Computed values

We ran GGA-PBEsol on Ca1 Ga6 Ni4 in P$\bar{6}$m2 and found that its compression modulus is 118 GPa. We ran LDA on a sheet of MnPdTe2 in R3m (1 layer) (remark: doubtful: it includes the strain energy of another functional's geometry) and found that its heat of formation is 0.12 eV per atom. We ran HSEsol on a (11-20) film of Sr2AsI (about 9 Å thick (on the ordered crystal's own axes), with P for the outermost As) and found that its ionization potential (IP) is 3.79 eV. We ran HSE12s on a (001) film of NbGe (about 10 Å thick) and found that its density of states within about 0.2 eV of the Fermi energy is 0.342 states/eV per atom. We ran r²SCAN on the (110) surface plane of Ga1 Pt8 in I4/mmm (11.7 Å slab) and found that its computed VBM–CBM gap is 0.00 eV. When N5 Ta3 V2 in P$\bar{6}$m2 is calculated with r2SCAN+SOC, the density of states within about 0.4 eV of the Fermi energy is 0.089 states/eV per atom. When the (100) surface of Ta3TiC4 in I4/mmm (8.8 Å film) is calculated with GGA-PBEsol, the surface energy per unit area is 1.79 J/m^2. We ran HISS on Se$_{\mathrm{W}}$ in zinc tungstate (ZnWO$_4$) in P2/c (1/4 substitution) and found that its computed largest E$_g$ near the Fermi energy is 4.518 eV and its computed energy of the lowest unoccupied state relative to the highest occupied state is 4.518 eV. When Br substituting for Te (site 2 of 4) in Cd5ZnSe2Te4 in P3m1 (1 in 16) is calculated with r²SCAN, the computed largest E$_g$ near the Fermi energy is 0.597 eV and the computed energy of the lowest unoccupied state relative to the highest occupied state is 0.000 eV. We ran HSE on Ba$_{\mathrm{Sr}}$ in Pt4 Sr3 Zn4 in I$\bar{4}$3m (dopant: Ba, 16.7%) and found that its density of states within about 0.4 eV of the Fermi energy is 0.305 states/eV per atom. We ran TM on Au1 Rh2 Y2 in P4/mbm and found that its density of states within about 0.2 eV of the Fermi energy is 0.592 states/eV per atom. When As1 O7 Sr3 V2 in Cm (well-separated dopants) is calculated with LDA+U (remark: doubtful: the moment doesn't fit the electron count, so bands are partly filled on this k-mesh), the net magnetic moment of the simulation cell (spin only) is 1.5 μ_B and the highest spin moment of any atom is 0.324 μ_B. When a (010) film of C5 Hf3 Nb1 V1 (thickness ≈ 9 Å, indices referred to the ordered cell, W substituted for the outermost Nb) is calculated with r²SCAN, the WF is 3.65 eV. When Mo3 Re1 Sn4 W4 in Amm2 is calculated with HSE, the computed VBM–CBM gap is 0.00 eV. When ZrTiCu2Si4 in P4mm is calculated with GGA-PBEsol, the atomic volume is 14.2 A^3/atom. We ran GW (G₀W₀@PBEsol) on a sheet of 1T-calcium iodide (1 ML) and found that its computed VBM–CBM gap is 7.05 eV. In experiments on bulk CaI2 (P-3m1), the band gap is 6.0 eV. We ran MVS on ε-Fe$_5$Al$_8$ and found that its density of states within about 0.4 eV of the Fermi energy is 0.418 states/eV per atom, its spin polarisation in the vicinity of the Fermi level is -35.72 % and its highest spin moment of any atom is 2.349 μ_B. When a (11-20) film of BaSrPtSi (about 11 Å thick (on the ordered crystal's own axes), with La for the outermost Ba) is calculated with HSE, the computed VBM–CBM gap is 0.00 eV. We ran r²SCAN on the (001) surface of eta-AuSn4 in Ccce (9.8 Å film) and found that its ⟨d$_{NN}$⟩ is 2.787 angstrom, its distance between the top and bottom atomic planes of the slab is 8.816 angstrom and its shortest interatomic distance is 2.744 angstrom. When the (10$\bar{1}$0) surface plane of Ni3 Ta2 Zn1 in P6$_3$/mmc (4.2 Å slab) is calculated with AM05, the density of states within about 0.2 eV of the Fermi energy is 1.063 states/eV per atom. When Al3 Au2 Hf2 Ir1 Zr1 in Amm2 is calculated with r2SCAN+SOC, the density of states within about 0.4 eV of the Fermi energy is 0.475 states/eV per atom. When neutral Bi$_{\mathrm{Au}}$ (site 2 of 2) in Au1 Bi1 O2 in C2/m (supercell of 32 atoms) is calculated with DD-RSH-CAM, the computed energy of the lowest unoccupied state relative to the highest occupied state is 0.773 eV and the net magnetic moment of the simulation cell (spin only) is 2 μ_B. When a (110) film of Nb1 Ru3 Ti2 (slab thickness ca. 9 Å, Miller indices {110} in the underlying cubic lattice, Ir substitution at the outermost Ru positions) is calculated with HSE, the density of states within about 0.2 eV of the Fermi energy is 0.378 states/eV per atom. We ran mBEEF on neutral H$_{\mathrm{i}}$ in F8 In1 Pd2 in C2/m (supercell of 33 atoms) (remark: doubtful: the average over energy may be far from the value at the Fermi level itself, and can even change the other way) and found that its density of states within about 0.4 eV of the Fermi energy is 0.204 states/eV per atom.